Computed values

| Crystal | Symmetry | System | Theory | Remark | Result |
|---|---|---|---|---|---|
| CuGeIrS4 | Imma, #74 | p-type transport | r²SCAN with spin–orbit coupling | The undoped crystal's own electrons and holes change the coefficient by 10 μV/K or more up to 10¹⁹ per cm³ at 900 K, and the second set's often at heavier doping and lower temperature too. Those values, of which some even have their sign reversed, hang on the gap, and on giving electrons and holes the same relaxation time. r2SCAN usually makes a gap too narrow. HSE06 gives these bands a gap of 1.37 eV | maximum power factor per unit relaxation time (PF/τ) at 300 K 12 ×10¹⁰ W/(m K² s); maximum power factor per unit relaxation time (PF/τ) at 600 K 31 ×10¹⁰ W/(m K² s); maximum power factor per unit relaxation time (PF/τ) at 900 K 42 ×10¹⁰ W/(m K² s) |
| Hf3GeO8 | I-42m | O 1s core level | HSE06 | - | electron binding energy with the valence band edge Ev taken as zero 526.80 eV |